Crystal, Space group, System, Functional, Remark, "Adsorption energy ΔE_ads of CH4 dissociated into neighboring fragments, calculated with r2SCAN [eV]"
Zr2Nb3AlGeSi2(101) surface, Pnma, -, r2SCAN, "on (101), C next to Nb and Zr, H to Al and Nb", -0.90
Y2RuIr, P4/mmm, (102) surface, r2SCAN, "on (102), next to Ru and Y", -1.52
InTa4Te8, R3m, (11-20) surface, r2SCAN, "on (11−20), next to Ta", 0.11
SmIrIn(210) surface, Pnma, -, r2SCAN, "on (210), next to Ir and Sm", -0.06
Mg2ZnN2(10-10) surface, P63/mmc, -, r2SCAN, "on (10−10), C next to Mg, H to N", -0.40
TbPt3H(11-20) surface, R3m, -, r2SCAN, "on (11−20), next to Pt and Tb", -0.03
Li3IrPd4Cd4In4(110) surface, Fm-3m, -, r2SCAN, "on the LiIrPd2Cd2In2 side of (110), next to Ir", -0.07
LuNiIn2(130) surface, Cmcm, -, r2SCAN, "on (130), C next to Lu, H to Lu and Ni", 0.46